DFT results

Crystal  System  Method  Remark  Result
amorphous In-Zn oxide (In:Zn = 1:5)  O atom (neighbours Zn at 1.95 Å (which has 4 O), Zn at 1.96 Å (4 O), Zn at 2.06 Å (4 O), Zn at 2.10 Å (4 O)), defect-free, quenched sample 2  LAK ΔSCF on r²SCAN geometries  not checked against measurements; a learned potential made the glass  O 1s core-level shift (CLS) from the mean O binding energy in the pristine film 0.35 eV
InGaZnO4 in a low-density amorphous state at 5.24 g/cm³  O atom (of those within 4 Å) whose 1s level changes most at an O vacancy (charge +2)  r²SCAN ΔSCF  not checked against measurements; a learned potential made the glass; without the cell's charged background, about 0.2 eV higher per unit of positive charge; some sites aren't minima in HSE06; most sites include a lasting rearrangement of the glass  mean O 1s core-level binding-energy shift over 32 sites (relative to the O mean in the defect-free film) 0.36 eV; O 1s chemical shift with respect to the average O 1s binding energy in the defect-free film, lowest of 32 sites -1.04 eV; XPS binding-energy shift of O 1s from the oxygen average in the defect-free film (highest value among 32 sites) 1.34 eV; average O 1s binding energy of the 3 sites bonded to 1 Ga and 2 Zn minus the average for O in the defect-free film 0.41 eV; mean shift in O 1s core-electron binding energy (ΔCEBE) across the 3 sites whose first coordination shell is 2 In, 1 Ga and 1 Zn, measured from the O average in the defect-free film 0.41 eV; average O 1s binding energy of the 3 sites bonded to 2 In and 1 Zn minus the average for O in the defect-free film -0.36 eV
amorphous mixed oxide of indium, gallium and zinc in the atomic proportions 2:1:1  O atom (neighbours Zn at 1.99 Å (which has 4 O), In at 2.08 Å (5 O), In at 2.08 Å (5 O); 2.75 Å from the defect) at an O vacancy (charge 0; the missing O was bonded to 1 In and 2 Ga; nearest metals Ga at 1.6 Å, Ga at 1.6 Å, In at 2.1 Å, Zn at 3.2 Å and In at 3.2 Å)  LAK ΔSCF on r²SCAN geometries  not checked against measurements; a learned potential made the glass  O 1s core-level shift (CLS) from the mean O binding energy in the pristine film -0.13 eV
amorphous SiO2 with 4.1 OH per nm²  O atom (in C4H11O2Si; bonded to C and Si) of the adsorbed product of the step O-Si(nPr)(OMe)2* + H2O → O-Si(nPr)(OH)(OMe)* + MeOH (earlier: Si(nPr)(OMe)3 binds at O-H and loses OMe as MeOH), coverage 0.69 per nm²  r²SCAN ΔSCF on r²SCAN+rVV10 geometries  not checked against measurements; one small patch, and a learned potential made the glass; the surface is metastable, as it has a lower form; the product may have lower forms  core-level O 1s binding-energy shift (relative to O bonded to C and Si in gaseous Si(nPr)(OMe)3) -0.05 eV; initial-state part of the O 1s shift (relative to O bonded to C and Si in gaseous Si(nPr)(OMe)3) 0.45 eV; final-state (screening) part of the O 1s shift (relative to O bonded to C and Si in gaseous Si(nPr)(OMe)3) -0.50 eV
amorphous mixed oxide of indium, gallium and zinc in the atomic proportions 1:3:2  O atom (neighbours Ga at 1.83 Å (which has 4 O), Ga at 1.87 Å (4 O), Zn at 1.97 Å (4 O); 2.55 Å from the defect) at an O vacancy holding one H (charge +1; as H on metal; the missing O was bonded to 3 Ga and 1 Zn; nearest metals Ga at 1.8 Å, Ga at 2.2 Å, Ga at 2.3 Å, Zn at 2.3 Å and Ga at 2.9 Å)  HSE06 ΔSCF on r²SCAN geometries  not checked against measurements; a learned potential made the glass; without the cell's charged background, about 0.2 eV higher per unit of positive charge  O 1s core-level shift (CLS) from the mean O binding energy in the pristine film 0.43 eV
SiO2 on (110) silicon  O atom (bonded to 2 Si at 1.62 Å with an angle of 149°; 1.6 Å from the defect's centre; 1.8 Å into the amorphous SiO2 from the interface) at a Si dangling bond (backed by two O and one Si) (charge 0; spin moment 1 μB; 1.4 Å into the amorphous SiO2 from the interface) in a stack  r²SCAN ΔSCF on HSE06 geometries  atoms' shifts narrowly missed their lab check; one small model of the interface; the mean of any spin-split line  O 1s core-electron binding energy shift (ΔCEBE), zeroed at the interior average of the amorphous SiO2 film without the defect -0.80 eV
amorphous In2O3  O atom (of a hydroxyl; neighbours In at 2.17 Å (which has 5 O), In at 2.19 Å (5 O), In at 2.61 Å (6 O); H at 0.971 Å; 0.97 Å from the defect) at an O vacancy holding two H (charge +2; as one H on metal and a hydroxyl; the missing O was bonded to 4 In; nearest metals In at 1.9 Å, In at 2.2 Å, In at 2.3 Å, In at 2.5 Å and In at 3.7 Å)  r²SCAN ΔSCF  a learned potential made the glass; without the cell's charged background, about 0.2 eV higher per unit of positive charge  O 1s core-level shift (CLS) from the mean O binding energy in the pristine film 2.33 eV
bare (-111) surface of monoclinic ZrO2  O atom (in ClMoO2; bonded to Mo, and to Zr of the surface; one of 2 alike) of the adsorbed product of the step MoO2Cl2 → MoO2Cl* + Cl*, coverage 0.75 × 10¹⁴ cm⁻²  r²SCAN ΔSCF on r²SCAN+rVV10 geometries  not checked against measurements; the product may have lower forms  O 1s XPS chemical shift referenced to the O atom bonded to Mo in the free MoO2Cl2 molecule -2.12 eV; initial-state term of ΔEB(O 1s) relative to O attached to Mo in MoO2Cl2 gas -0.53 eV; final-state contribution to the O 1s core-level shift relative to O bonded to Mo in gas-phase MoO2Cl2 -1.59 eV
amorphous mixed oxide of indium, gallium and zinc in the atomic proportions 1:1:4  O atom (neighbours Zn at 1.93 Å (which has 4 O), Zn at 1.95 Å (4 O), Zn at 1.99 Å (4 O), Zn at 2.03 Å (3 O); 2.96 Å from the defect) at an O vacancy (charge 0; the missing O was bonded to 1 In, 1 Ga and 1 Zn; nearest metals In at 1.1 Å, Zn at 1.8 Å, Ga at 2.9 Å, Zn at 3.1 Å and Zn at 3.3 Å)  HSE06 ΔSCF on r²SCAN geometries  not checked against measurements; a learned potential made the glass  O 1s core-level shift (CLS) from the mean O binding energy in the pristine film 0.14 eV
bare anatase TiO2(101)  O atom (bonded to Mo, and to Ti of the surface) of intact adsorbed MoO2Cl2, coverage 0.86 per nm²  r²SCAN ΔSCF on r²SCAN+rVV10 geometries  not checked against measurements; partly dissociated, with a bond stretched by over 18%  O 1s XPS chemical shift referenced to the O atom bonded to Mo in the free MoO2Cl2 molecule -2.09 eV; initial-state term of ΔEB(O 1s) relative to O attached to Mo in MoO2Cl2 gas -0.46 eV; final-state contribution to the O 1s core-level shift relative to O bonded to Mo in gas-phase MoO2Cl2 -1.63 eV